First-principles data

Calculations on a neutral Ca interstitial in SrCa3Au4 (P4/mmm) (32-atom cell, from the pure elements) with DFT (PBEsol) yield a formation energy of 2.50 eV.

Calculations on neutral Sr on the Ca site (site 3 of 3) in SrCa5Ag6 (#10) (vs. pure elements, 24 atoms/cell) with BEEF-vdW (remark: doubtful: it includes the strain energy of another functional's geometry) yield a formation energy of 0.24 eV.

Calculations on a neutral Mg-on-Sr antisite (next to 12 Ag, 3 Mg and 1 Sr) in Sr3MgAg8 (Cm) (36-atom cell, from the pure elements) with PET-OMAD-S (machine-learned potential) yield a formation energy of 0.38 eV.

Calculations on neutral Cl on the Tl site in TlO3Cl (#160) (vs. pure elements, 35 atoms/cell) with DFT (PBEsol) yield a formation energy of 3.81 eV.

With PET-OMat-S (machine-learned potential), we obtain for a neutral Br monovacancy (site 2 of 3) in Rb2AgBr3 (#62) (vs. pure elements, 48 atoms/cell) a formation energy of 2.62 eV.

Calculations on a neutral H interstitial in Mg14YSc (#123) (vs. pure elements, 64 atoms/cell) with r2SCAN meta-GGA yield a formation energy of -0.15 eV.

Calculations on a neutral S monovacancy (next to 1 Ag and 3 Ti) in Ti3Ag3S8 (#166) (vs. pure elements, 28 atoms/cell) with r2SCAN+D3(BJ)-ATM yield a formation energy of 3.19 eV.

With SevenNet-0 (machine-learned potential), we obtain for a neutral Pd monovacancy (site 1 of 5) in CrPd14Ag (#123) (vs. pure elements, 32 atoms/cell) a formation energy of 1.08 eV.

With DFT-LDA, we obtain for a neutral As monovacancy in niccolite (NiAs) (Ni-rich case, periodic cell with 32 atoms) (remark: doubtful: it includes the strain energy of another functional's geometry) a formation energy of 1.31 eV.

Calculations on a neutral Ba vacancy in KBaHgSb (F-43m) (32-atom cell, from the pure elements) with PBEsol+D3 yield a formation energy of 3.77 eV.

Calculations on neutral Ge on the Rh site in SrRhGe3 (#107) (vs. pure elements, 25 atoms/cell) with DFT-LDA (remark: doubtful: it includes the strain energy of another functional's geometry) yield a formation energy of 1.54 eV.

With DFT (PBEsol), we obtain for neutral Sn on the Si site (site 4 of 5) in SnSi5C3Ge3 (#25) (vs. pure elements, 48 atoms/cell) a formation energy of 0.65 eV.

Calculations on a neutral Nb monovacancy (9-fold site) in Nb4Ru5Ir (#2) (vs. pure elements, 30 atoms/cell) with PET-OMAD-S (machine-learned potential) yield a formation energy of 3.14 eV.

With r2SCAN+rVV10, we obtain for neutral P on the Hg site in Cs4HgP2 (#166) (vs. pure elements, 28 atoms/cell) (remark: doubtful: it includes the strain energy of another functional's geometry) a formation energy of 0.21 eV.

Calculations on a neutral Pt monovacancy in Sc2Rh4Pt2B (#139) (vs. pure elements, 36 atoms/cell) with SevenNet-0 (machine-learned potential) yield a formation energy of 1.70 eV.

With r2SCAN+rVV10, we obtain for a neutral O monovacancy in Sc3ZnO (#221) (vs. pure elements, 40 atoms/cell) a formation energy of 7.63 eV.

With BEEF-vdW, we obtain for a neutral Y monovacancy (next to 3 Ge, 2 Se and 1 Te) in Y6Ge3Se2Te (#12) (vs. pure elements, 36 atoms/cell) (remark: doubtful: it includes the strain energy of another functional's geometry) a formation energy of 4.20 eV.

With HSE06 hybrid DFT, we obtain for a neutral H interstitial in HfIr6Ga5 (#71) (vs. pure elements, 24 atoms/cell) (remark: doubtful: it includes the strain energy of another functional's geometry) a formation energy of 0.78 eV.

With rVV10, we obtain for a neutral Se vacancy (site 8 of 8) in TaWMo2Se8 (Cm) (24-atom cell, from the pure elements) a formation energy of 2.61 eV.

With r2SCAN meta-GGA, we obtain for a neutral O monovacancy (3-fold site) in TbC3O6H3 (#160) (vs. pure elements, 26 atoms/cell) (remark: doubtful: it includes the strain energy of another functional's geometry) a formation energy of 5.19 eV.

With rVV10, we obtain for neutral Te on the Se site (site 2 of 3) in Ge8SSe3Te4 (#6) (vs. pure elements, 32 atoms/cell) a formation energy of 0.38 eV.

Calculations on a neutral Sb monovacancy (site 3 of 3) in GaAl5As3Sb3 (#6) (vs. pure elements, 24 atoms/cell) with DFT (PBEsol) yield a formation energy of 3.13 eV.

With MS-PBEl, we obtain for a neutral N interstitial in FePd7 (#225) (Fe-rich case, periodic cell with 32 atoms) (remark: doubtful: it includes the strain energy of another functional's geometry) a formation energy of -2.73 eV.

Calculations on a neutral Ge monovacancy in Y2Co3Ge (#194) (vs. pure elements, 36 atoms/cell) with DFT (PBEsol) (remark: doubtful: the cells may be in different spin or electronic states, so their differences needn't come from the stated change) yield a formation energy of 3.77 eV.